[transition-state theory on ωB97M-V//r²SCAN+rVV10] methylated a-SiO₂ (SiOCH model) with 2.8 Si-CH₃ and 1.4 OH per nm², reaction HexSH → C6H13S* + H* (by S-H scission, opening one of the surface's Si-O bonds; HexSH = hexanethiol), 1.45 nm² cell, gas at 10 Pa (remark: r2SCAN+rVV10 missed its lab check on sticking probabilities; one patch of a glass that a learned potential made; the product can fall back, so it assumes a further step that takes 1 s; the slab may have a lower form; with estimated vibrations): log10 of the site-normalised net rate (s⁻¹) at 150 °C, parallel reactions not considered = -26.3, log10 of the site-normalised net rate (s⁻¹) at 250 °C, parallel reactions not considered = -24.1, log10 of the site-normalised net rate (s⁻¹) at 350 °C, parallel reactions not considered = -22.6, log10 of the site-normalised net rate (s⁻¹) at 450 °C, parallel reactions not considered = -21.5